Calculated properties

1. trigonal Ta2N (P-31m), V_N–He complex, minimum-energy site among the crystallographically distinct N positions: PBEsol on rescaled r2SCAN geometries (remark: not checked against measurements) log10 of the vacancies per host atom needed to trap half of the He (100 °C) -16.1, log10 of the vacancies per host atom needed to trap half of the He (400 °C) -9.0, log10 of the vacancies per host atom needed to trap half of the He (800 °C) -5.7
2. AlN(10-10), with one OH on each top Al and one H on each top N, surface O atom (bonded to 2 H and Al; donating an H bond to F, donating an H bond to O; 0.1 Å above the adsorbate-free surface's top heavy atom) beside intact adsorbed WF6, coverage 1.08 per nm²: r2SCAN on r2SCAN+rVV10 geometries (remark: the surface is metastable, as it has a lower form; partly dissociated, with a bond stretched by over 18%; at best metastable, as a reacted form is lower; a bond of the surface opens) Bader charge of O (ground state) -1.47 e, Bader charge of O (with the core hole, counting its charge) -0.97 e
3. amorphous SiO2 surface with an OH density of 4.1 nm⁻², reaction O-H* + O-Fe(C5H5)* → (O)2Fe* + CpH (later ligand exchange; following O-H* + FeCp2 → O-Fe(C5H5)* + CpH; the grafted Fe is bonded to one O and one OH of the surface), 1.45 nm² supercell: HSE06-D3(BJ)//r2SCAN+rVV10 (remark: not checked against measurements; its electronic state is in doubt; may be largely strain; one patch of a glass that a learned potential made; the path was followed in a higher electronic state) reaction energy (to the adsorbed products, before desorption) -0.29 eV
4. dissociation of adsorbed AlClF2 into adsorbed AlF2 and Cl on the Al/Ru-terminated RuAl(110) surface: rev-vdW-DF2 (remark: this method missed its lab check) activation barrier from the adsorbed reactant 0.11 eV, energy of the transition state relative to the gas-phase reactant -1.91 eV
5. gaseous AlCl3(py), name: trichloro(pyridine)aluminium: binary-encounter-Bethe (BEB) theory on G0W0 levels//ωB97X-D3(BJ) (remark: not checked against measurements) total electron-impact ionization cross section at 12 eV 0.583 Å², total electron-impact ionization cross section at 15 eV 3.80 Å², total electron-impact ionization cross section at 20 eV 9.59 Å², total electron-impact ionization cross section at 30 eV 17.8 Å², total electron-impact ionization cross section at 50 eV 24.3 Å², total electron-impact ionization cross section at 70 eV 25.5 Å²
6. GaP, (N_P + V_Ga) complex, defect charge -2, electron spin 1/2, point symmetry ~C1: r2SCAN on HSE06 geometries net spin on all the Ga atoms 0.10 electrons, net spin on all the N atoms 0.00 electrons, net spin on all the P atoms 0.90 electrons
7. amorphous indium gallium zinc oxide with an atomic ratio of In:Ga:Zn = 1:3:6, Ga atom (bonded to 4 O; 3.58 Å from the defect) at interstitial H (charge +1; as a hydroxyl; nearest metals Zn at 2.4 Å, Zn at 2.4 Å, Zn at 2.6 Å, Ga at 2.8 Å and Zn at 2.8 Å): r²SCAN (remark: not checked against measurements; a learned potential made the glass; includes a lasting rearrangement of the glass; without the cell's charged background, about 0.2 eV higher per unit of positive charge; with the core hole its sign may differ) initial-state Ga 1s binding-energy shift (relative to its element's mean in the defect-free film) 0.17 eV, initial-state Ga 1s binding-energy shift (relative to the same atom without the defect) 0.16 eV
8. the aqueous oxidation of the Si-Si bond of SiF3-Si(SiH3)(GeH3)2 (a cluster model of SiGe) by HO2⁻, 3 further explicit waters, etchant at 1 mol/L, multistep oxidation: PBE0-D3(BJ)/SMD//B3LYP-D4 (remark: this method missed its lab check; no saddle was found, so a constrained structure stands in for it) Gibbs energy of the first transition state relative to the separated reactants (Si-O forms, 25 °C) 30.0 kJ/mol
9. baddeleyite-type HfO2, (Sn_Hf + O_i) complex, charge -1, spin 1/2, about C1 symmetry, nucleus: O with 1 O at 2.04 Å and 3 Hf at 2.08 to 2.20 Å, 2.04 Å from the atom with the most spin: HSE06 (remark: this charge is never the stable one) isotropic ¹⁷O hyperfine coupling a -53.2 MHz, axial ¹⁷O hyperfine coupling b (A∥ = a + 2b) -63.8 MHz, quadrupole coupling eQVzz/h of ¹⁷O -3.99 MHz, field-gradient asymmetry η 0.38, net spin on the atom (in its Voronoi cell) 0.376 electrons, net s spin on the atom (in its PAW sphere) 0.009 electrons
10. cubic GaAs (F-43m), Fe replacing Ga at a full screw dislocation, Burgers vector 1/2⟨110⟩, line along ⟨110⟩, core structure: glide set, reconstructed with a double period, one defect per 16.0 Å of line: HSE06 on r2SCAN geometries (remark: not checked against measurements) most stable charge state (at the core, Fermi level at mid-gap) -1 e, most stable charge state (in the bulk, Fermi level at mid-gap) -1 e, transition level above the bulk valence band (+1/-1, at the core) 0.41 eV, transition level above the bulk valence band (0/-1, in the bulk) 0.36 eV
11. Zn4SeS3 (P-43m), Sn on Zn's site, an ordered alloy: r2SCAN with HSE06 band edges (remark: a charge may not be stable; such peaks were too low in GaN) emission peak if radiative (hole capture at charge 0) 0.95 eV
12. fluorinated monoclinic HfO2(-111), with 18.3 F per nm², reaction Hf* + 4 F* + CO(g) → Hf vacancy + HfF4(CO)(g) at a top Hf atom (originally bonded to 6 F; already out on the surface, 6.3 Å from its lattice site), in a rebuilt form of the surface, 1.31 nm² cell: ωB97M-V//r2SCAN+rVV10 (remark: not checked against measurements; the surface has many rebuilt forms, and lower ones may exist; the surface is metastable, as it has a lower form) overall reaction energy per atom removed 2.28 eV
13. 4H-SiC (P63mc), Cd on C's site, 4H polytype, hexagonal (h) C site, neutral, 2 unpaired electrons, 1e20 defects/cm³: PBEsol (partly with r2SCAN force constants) + T-matrix and Boltzmann transport (remark: the same calculation in r2SCAN missed its lab check; leaves out scattering by the defect's spin or reorientation; from a small supercell, whose images affect the defect strongly) mean phonon-defect scattering rate from the mass change alone (2 THz) 1.4 ns⁻¹, mean phonon-defect scattering rate from the mass change alone (3 THz) 11 ns⁻¹, mean phonon-defect scattering rate from the mass change alone (4 THz) 86 ns⁻¹, mean phonon-defect scattering rate from the mass change alone (6 THz) 240 ns⁻¹, mean phonon-defect scattering rate from the mass change alone (8 THz) 72 ns⁻¹, mean phonon-defect scattering rate from the mass change alone (12 THz) 81 ns⁻¹
14. bond cleavage in NH3* to yield NH2* and H* on Mo(321) with an acetylacetonate adlayer of 1.8 ligands nm⁻², 1.67 nm² cell, acac: acetylacetonate: rev-vdW-DF2 (remark: not checked against measurements; the layer has a lower arrangement that the search missed) reaction energy (each species adsorbed separately) -1.43 eV
15. hydroxylated (-111) surface of monoclinic ZrO2 with 4.5 bridging OH groups per nm², surface Zr atom (bonded to 6 O, and to Cl of the adsorbate; 1.6 Å below the adsorbate-free surface's top heavy atom) beside reacted SOCl2 (split into OS (on O and Zr), HCl (with H from the slab, on Zr) and Cl (on Zr)), at a coverage of 0.75/nm²: r2SCAN ΔSCF on r2SCAN+rVV10 geometries (remark: its lab check passed, but had no case like this; other products may be lower; less sure for a transition metal in a compound) core-level Zr 3d5/2 binding-energy shift (relative to the substrate's own line) -0.24 eV, initial-state part of the Zr 3d5/2 shift (relative to the substrate's own line) -0.35 eV, final-state (screening) part of the Zr 3d5/2 shift (relative to the substrate's own line) 0.11 eV
16. amorphous indium gallium zinc oxide with an atomic ratio of In:Ga:Zn = 4:1:1, O atom (bonded to 2 In and 1 Zn; to 3 In and 1 Zn without the defect; 2.99 Å from the defect) at an O vacancy (charge +2; the missing O was bonded to 2 In and 1 Zn; nearest metals Zn at 1.9 Å, In at 1.9 Å, In at 2.3 Å, In at 3.1 Å and In at 3.2 Å): LAK on r2SCAN geometries (remark: such values missed their lab check; a learned potential made the glass) quadrupole coupling C_Q of ¹⁷O -4.08 MHz